* Hf(NH₂)I₃ + NH₃ → Hf(NH₂)₂I₂ + HI (gas-phase protonolysis): PW6B95-D3(BJ)//ωB97X-D3(BJ) (remark: the same calculation in ωB97M-V missed its lab check on activation energies; the saddle lies below the separated products) H(TS) − H(separated reactants) at 298 K on the singlet (S = 0) surface 62.6 kJ/mol
* the gas-phase ligand exchange Rh(C2H4)2(acac) + SiH2Cl2 → Rh(C2H4)2Cl + SiH2ClOC(CH3)(CHC(CH3)(O)), acac: acetylacetonate: r2SCAN-D4//ωB97X-D3(BJ) (remark: not checked against measurements; the saddle lies below the separated products) H(TS) − H(separated reactants) at 298 K on the singlet (S = 0) surface 60.0 kJ/mol